Task: estimate the DD-PBE0 on HSE06 geometries result for Ag on Si's site in diamond cubic Si [Fd-3m] (charge 0, spin 1/2, about Cs symmetry, nucleus: Si with 4 Si at 2.35 to 2.37 Å, 2.35 Å from the atom with the most spin, mean of 2 alike) (remark: not the lowest state that a search found; not HSE06's ground state; may be spin-contaminated; sensitive to the k-mesh; rough, as it's sensitive to the k-mesh; the isotropic part lacks core polarization).
Answer: isotropic part of the ²⁹Si hyperfine tensor 15.2 MHz and axial spin-dipolar term b of the ²⁹Si A-tensor (A∥ = a_iso + 2b) 3.08 MHz

Task: estimate the r2SCAN on HSE06 geometries result for the P(C)-V(C) complex in 4H-carborundum (4H polytype, charge 0, spin 1/2, on the hexagonal site of C and the quasi-cubic site of C, about Cs symmetry, nucleus: Si with 2 C at 1.95 Å, 1 P at 2.26 Å and 1 Si at 2.37 Å, 2.83 Å from the atom with the most spin) (remark: this charge is never the stable one; the isotropic part lacks core polarization).
Answer: isotropic part of the ²⁹Si hyperfine tensor 9.85 MHz and axial spin-dipolar term b of the ²⁹Si A-tensor (A∥ = a_iso + 2b) -4.84 MHz

Task: estimate the PBEsol on HSE06 geometries result for the point defect Sn(Si) in beta-trisilicon tetranitride (charge -1, spin 1/2, about Cs symmetry, nucleus: Si with 4 N at 1.68 to 1.76 Å, 3.07 Å from the atom with the most spin, mean of 2 alike) (remark: this charge is never the stable one; the isotropic part lacks core polarization).
Answer: isotropic part of the ²⁹Si hyperfine tensor 6.18 MHz and axial spin-dipolar term b of the ²⁹Si A-tensor (A∥ = a_iso + 2b) -0.58 MHz